| compound | symmetry | method | result |
|---|---|---|---|
| Rb2ZnBiH | P21/m | r2SCAN+rVV10 | electron density of states mass 0.57 m_e; effective density of conduction states at 300 K 1.1e+19 per cm³; distance to the next conduction band 0.27 eV; hole mass 0.36 m_e; hole density of states mass 3.1 m_e; effective density of valence states at 300 K 1.4e+20 per cm³ |
| NaTl2PS4 | I-42m | r2SCAN+rVV10 | electron density of states mass 0.87 m_e; effective density of conduction states at 300 K 2e+19 per cm³; distance to the next conduction band 1.23 eV; hole mass 1.0 m_e; hole density of states mass 1.7 m_e; effective density of valence states at 300 K 5.5e+19 per cm³ |
| Fr5AuH4 | Immm | r2SCAN+rVV10 | electron density of states mass 0.88 m_e; effective density of conduction states at 300 K 2.1e+19 per cm³; distance to the next conduction band 0.37 eV; hole mass 0.77 m_e; hole density of states mass 1.3 m_e; effective density of valence states at 300 K 3.8e+19 per cm³ |
| Mn8O10Cl3 | P1 | r2SCAN+U | electron density of states mass 7.3 m_e; effective density of conduction states at 300 K 4.9e+20 per cm³; distance to the next conduction band of its spin 0.01 eV; hole mass 37 m_e; hole density of states mass 11 m_e; effective density of valence states at 300 K 9.5e+20 per cm³ |
| C10H9N3O2S | P-1 | r2SCAN+rVV10 | electron density of states mass 6.7 m_e; effective density of conduction states at 300 K 4.3e+20 per cm³; distance to the next conduction band 0.34 eV; hole mass 5.3 m_e; hole density of states mass 5.1 m_e; effective density of valence states at 300 K 2.9e+20 per cm³ |
| Ce3CmV4O16 | C222 | r2SCAN+U | electron density of states mass 0.64 m_e; effective density of conduction states at 300 K 1.3e+19 per cm³; distance to the next conduction band of its spin 0.31 eV; distance to the conduction bottom of the other spin 0.18 eV; hole mass 13 m_e; hole density of states mass 8.6 m_e |
| KLuPo2 | P63/mmc | r2SCAN+rVV10 | electron density of states mass 1.4 m_e; effective density of conduction states at 300 K 4e+19 per cm³; distance to the next conduction band 0.14 eV; hole mass 0.48 m_e; hole density of states mass 1.2 m_e; effective density of valence states at 300 K 3.3e+19 per cm³ |
| KNaTa2O6 | P4/mmm | DFT-r2SCAN | electron density of states mass 1.8 m_e; effective density of conduction states at 300 K 6.1e+19 per cm³; distance to the next conduction band 0.00 eV; hole mass 2.0 m_e; hole density of states mass 8.3 m_e; effective density of valence states at 300 K 6e+20 per cm³ |
| AgPd(SO4)2 | P-1 | DFT-r2SCAN | electron density of states mass 13 m_e; effective density of conduction states at 300 K 1.2e+21 per cm³; distance to the next conduction band of its spin 0.12 eV; hole mass 2.6 m_e; hole density of states mass 2.5 m_e; effective density of valence states at 300 K 9.9e+19 per cm³ |
| CsTlPdCl4 | Pmmm | r2SCAN+rVV10 | electron density of states mass 2.0 m_e; effective density of conduction states at 300 K 6.9e+19 per cm³; distance to the next conduction band 3.05 eV; hole mass 2.7 m_e; hole density of states mass 3.7 m_e; effective density of valence states at 300 K 1.8e+20 per cm³ |
| AgAsO3 | C2/c | DFT-r2SCAN | electron density of states mass 0.39 m_e; effective density of conduction states at 300 K 6.1e+18 per cm³; distance to the next conduction band 2.25 eV; hole mass 3.5 m_e; hole density of states mass 7.4 m_e; effective density of valence states at 300 K 5.1e+20 per cm³ |
| BaGa2TiO6 | C2/c | DFT-r2SCAN | electron density of states mass 0.70 m_e; effective density of conduction states at 300 K 1.5e+19 per cm³; distance to the next conduction band 0.88 eV; hole mass 5.1 m_e; hole density of states mass 5.1 m_e; effective density of valence states at 300 K 2.9e+20 per cm³ |
| K2PuTiTe4 | P2/m | r2SCAN+rVV10 | electron density of states mass 4.6 m_e; effective density of conduction states at 300 K 2.4e+20 per cm³; distance to the next conduction band of its spin 0.01 eV; distance to the conduction bottom of the other spin 0.60 eV; hole mass 0.34 m_e; hole density of states mass 0.31 m_e |
| C6H12BNO6 | C2221 | r2SCAN+rVV10 | electron density of states mass 8.0 m_e; effective density of conduction states at 300 K 5.7e+20 per cm³; distance to the next conduction band 0.00 eV; hole mass 9.1 m_e; hole density of states mass 6.5 m_e; effective density of valence states at 300 K 4.2e+20 per cm³ |
| CsCaPdF6 | Imma | DFT-r2SCAN | electron density of states mass 8.7 m_e; effective density of conduction states at 300 K 6.4e+20 per cm³; distance to the next conduction band of its spin 0.04 eV; hole mass 2.7 m_e; hole density of states mass 11 m_e; effective density of valence states at 300 K 8.6e+20 per cm³ |
| Cu2Mn3O8 | C2/m | r2SCAN+U | electron density of states mass 5.5 m_e; effective density of conduction states at 300 K 3.2e+20 per cm³; distance to the next conduction band of its spin 0.09 eV; hole mass 8.9 m_e; hole density of states mass 8.3 m_e; effective density of valence states at 300 K 6e+20 per cm³ |